We ran r2SCAN on P in an interstitial position (P_i) in cubic diamond (carbon) (remark: the guest may have taken a host atom's site; this charge state isn't settled) and found that its distance between P and its nearest neighbor C in the +2 charge state is 1.67 Å.